First-principles data

A (110) film of Hf2RhZn (about 9 Å thick) was studied in PBEsol, where its N(E) within ~0.2 eV of EF equals 0.799 states/eV per atom. Within PBEsol, the (11-20) face of AuHf4N2Sn [#187] (8.1 Å thick film) is found to have a N(E) within ~0.2 eV of EF of 0.493 states/eV per atom. The (001) face of padmaite (BiPdSe) (12.8 Å thick film) was studied in r2SCAN, where its N(E) within ~0.2 eV of EF equals 0.375 states/eV per atom. Within HISS, the (100) surface of TaCo4Ga3 [I4/mmm] (6.1 Å film) is found to have a N(E) within ~0.2 eV of EF of 0.183 states/eV per atom, a spin polarisation of the electronic states near the Fermi level of 25.68 % and a maximum atom-resolved spin moment of 1.861 μ_B. Within r2SCAN, the (010) surface of Mn2Rh3Si [Cmmm] (6.3 Å film) is found to have a N(E) within ~0.2 eV of EF of 0.551 states/eV per atom, a spin polarisation of the electronic states near the Fermi level of 18.39 % and a maximum atom-resolved spin moment of 4.151 μ_B. Within r2SCAN, the (10-10) face of AuInSc [#194] (4.1 Å thick film) is found to have a N(E) within ~0.2 eV of EF of 0.592 states/eV per atom. CuGe2PtSr [#119] was studied in HISS, where its N(E) within ~0.2 eV of EF equals 0.380 states/eV per atom. Within HSE06, the (010) face of Bi2CaMn2 [#11] (8.1 Å thick film) (remark: not the ground state) is found to have a N(E) within ~0.2 eV of EF of 0.317 states/eV per atom, a spin polarisation of the electronic states near the Fermi level of 39.42 % and a maximum atom-resolved spin moment of 4.465 μ_B. Within r²SCAN+D3(BJ), an atomically thin sheet of GeSeTe [#25] (5-layer) is found to have a N(E) within ~0.2 eV of EF of 0.270 states/eV per atom. The (10-11) face of Ni7Ti6 [#166] (12.1 Å thick film) was studied in LDA, where its N(E) within ~0.2 eV of EF equals 1.380 states/eV per atom. Within PBEsol, the (001) face of ReTe2 (rhenium ditelluride) [#205] (13.1 Å thick film) is found to have a N(E) within ~0.2 eV of EF of 0.603 states/eV per atom. The (11-20) face of Mo2N4NbTi [#187] (7.1 Å thick film) was studied in BEEF-vdW, where its N(E) within ~0.2 eV of EF equals 0.553 states/eV per atom. Mo2RhTi2 [#139] was studied in OFR2, where its N(E) within ~0.2 eV of EF equals 0.433 states/eV per atom. Within PBEsol, CoCu3Pt3 [#160] is found to have a N(E) within ~0.2 eV of EF of 0.920 states/eV per atom, a spin polarisation of the electronic states near the Fermi level of -25.53 % and a maximum atom-resolved spin moment of 1.659 μ_B. Within r2SCAN, the (100) face of Rh2YZn2 [#127] (10.8 Å thick film) is found to have a N(E) within ~0.2 eV of EF of 0.453 states/eV per atom. Within HSE06, Rh3Sn4 [#12] is found to have a N(E) within ~0.2 eV of EF of 0.367 states/eV per atom. Within PBEsol, the (100) face of AgPt4 [#12] (12.2 Å thick film) is found to have a N(E) within ~0.2 eV of EF of 1.574 states/eV per atom. Within AM05, the (11-20) face of Au4InMgSc2 [#166] (4.7 Å thick film) is found to have a N(E) within ~0.2 eV of EF of 0.660 states/eV per atom. Cu8Rh [#139] was studied in PBEsol, where its N(E) within ~0.2 eV of EF equals 0.448 states/eV per atom. Within r²SCAN+SOC, La2MgN2 [#139] is found to have a N(E) within ~0.2 eV of EF of 0.339 states/eV per atom. La5Zn4Al [P4/mmm] was studied in HSE06, where its N(E) within ~0.2 eV of EF equals 0.853 states/eV per atom. Within PBEsol, Ge2La3Pt4 [#12] is found to have a N(E) within ~0.2 eV of EF of 0.668 states/eV per atom, an arithmetic mean of the Voigt and Reuss shear moduli of 25.51 GPa, an isotropic Young's modulus in the Voigt–Reuss–Hill (VRH) scheme of 70.77 GPa, a Hill-averaged Poisson ratio of 0.387, an aggregate compressional wave velocity VP of 3.511 km s⁻¹ and a transverse wave speed cT in a polycrystalline solid of 1.508 km s⁻¹. Within r²SCAN+D3(BJ), the (110) face of Al4V5 [#139] (18.4 Å thick film) is found to have a N(E) within ~0.2 eV of EF of 0.617 states/eV per atom. Within PBEsol, the (110) face of Mg5PdRh4 [#123] (6.6 Å thick film) (remark: doubtful) is found to have a N(E) within ~0.2 eV of EF of 0.956 states/eV per atom.